Calculated properties

r2SCAN on r2SCAN+rVV10 geometries gives reacted acetylacetone (enol) (split into C5H7O2 (on Zn) and H (on O)) on hydroxylated wurtzite ZnO(10-10), with 3.0 terminal OH, 3.0 bridging OH and 3.0 H2O per nm² (coverage 0.75 per nm²) (remark: other products may be lower) a shift of the vacuum level by the adsorbate (relative to the adsorbate-free surface) of -0.60 eV.

r2SCAN on r2SCAN+rVV10 geometries gives intact adsorbed SiH3Cl on clean (0001)-oriented α-Al2O3 surface (0.73 nm⁻² coverage) (remark: partly dissociated, with a bond stretched by over 18%; at best metastable, as a reacted form is lower; a bond of the surface opens) a shift of the vacuum level by the adsorbate (relative to the adsorbate-free surface) of 0.09 eV.

r2SCAN on r2SCAN+rVV10 geometries gives the adsorbed product of the step O-H* + O-AlMe2* → (O)2AlMe* + CH4 (earlier: AlMe3 monomer binds at O-H and loses Me as CH4) on hydroxylated hexagonal La2O3(0001) surface at a coverage of 10.0 OH nm⁻² (0.83 nm⁻² coverage) (remark: one of several forms of this termination; the surface is metastable, as it has a lower form; the product may have lower forms) a shift of the vacuum level by the adsorbate (relative to the adsorbate-free surface) of 0.57 eV.

r2SCAN on r2SCAN+rVV10 geometries predicts that the adsorbed product of the step Si2Cl6 → SiCl3* + SiCl3* (SiCl3 = trichlorosilyl) on bare (110) face of GaAs (0.74 nm⁻² coverage) (remark: the product may have lower forms) has a shift of the vacuum level by the adsorbate (relative to the adsorbate-free surface) of 0.18 eV.

r2SCAN on r2SCAN+rVV10 geometries predicts that the adsorbed product of the step O-H* + GaMe3 → O-GaMe2* + CH4 on hydroxylated anatase TiO2(001), with 4.7 terminal OH per nm² (coverage 0.78 per nm²) (remark: the real surface's full reconstruction is left out; the product may have lower forms) has a shift of the vacuum level by the adsorbate (relative to the adsorbate-free surface) of -0.06 eV.

r2SCAN on r2SCAN+rVV10 geometries gives reacted MoCl5 (split into Cl3Mo (on Si) and 2 × Cl (on Si)) on bare Si(100), with buckled dimers (p(2×2)) (coverage 0.85 per nm²) (remark: other products may be lower) a shift of the vacuum level by the adsorbate (relative to the adsorbate-free surface) of 0.51 eV.

r2SCAN on r2SCAN+rVV10 geometries predicts that adsorbed atomic S on (101) surface of α-cristobalite SiO2 bearing 2.4 trimethylsiloxy and 2.4 OH groups per square nanometer (0.61 nm⁻² coverage) (remark: one of several forms of this termination; at best metastable, as a reacted form is lower) has a shift of the vacuum level by the adsorbate (relative to the adsorbate-free surface) of -0.07 eV.

r2SCAN on r2SCAN+rVV10 geometries predicts that the adsorbed product of the step O-AlEt2* + H2O → O-AlEt(OH)* + C2H6 (earlier: AlEt3 monomer binds at O-H and loses Et as C2H6) on a-Ta2O5 with OH coverage of 4.7 nm⁻² (0.79 nm⁻² coverage) (remark: one small patch, and a learned potential made the glass; the surface is metastable, as it has a lower form; the product may have lower forms) has a shift of the vacuum level by the adsorbate (relative to the adsorbate-free surface) of 0.73 eV.

r2SCAN on r2SCAN+rVV10 geometries gives intact adsorbed pyrrole on a-HfO2 with OH coverage of 6.7 nm⁻² (0.84 nm⁻² coverage) (remark: one small patch, and a learned potential made the glass) a shift of the vacuum level by the adsorbate (relative to the adsorbate-free surface) of -0.16 eV.

r2SCAN on r2SCAN+rVV10 geometries predicts that reacted XeF2 (split into FXe (on O) and F (on In)) on bare bixbyite In2O3(111) (coverage 0.56 per nm²) (remark: other products may be lower) has a shift of the vacuum level by the adsorbate (relative to the adsorbate-free surface) of 0.34 eV.

r2SCAN on r2SCAN+rVV10 geometries predicts that intact adsorbed GaMe3 on hydroxylated monoclinic ZrO2(-111), with 4.5 bridging OH per nm² (coverage 0.75 per nm²) (remark: a bond of the surface opens) has a shift of the vacuum level by the adsorbate (relative to the adsorbate-free surface) of 0.47 eV.

r2SCAN on r2SCAN+rVV10 geometries predicts that intact adsorbed HfCl4 on β-Si3N4(0001) with 6.0 Si-H and 6.0 NH per nm² (0.67 nm⁻² coverage) has a shift of the vacuum level by the adsorbate (relative to the adsorbate-free surface) of 0.52 eV.